Simulation summary

| crystal | symmetry | system | theory | result |
|---|---|---|---|---|
| SbSiTe3 | R-3, rhombohedral | (10-14)-oriented surface, Te-terminated, with Te, Sb and Si beneath | r2SCAN+rVV10 | outer atoms move out from slab middle (Te) -0.03 Å |
| Ca3Ga2P4 | C2/c | (100) surface, ending in Ga over P | DFT (r2SCAN) | outer atoms move out from slab middle (Ga) -0.43 Å |
| TbH2Br | R-3m | (0001) surface, ending in Br over Tb | r2SCAN+rVV10 | outer atoms move out from slab middle (Br) 0.00 Å |
| Th3Si2 | P4/mbm | (100) surface, ending in half a plane of Th over Si | DFT (r2SCAN) | outer atoms move out from slab middle (Th) -0.21 Å |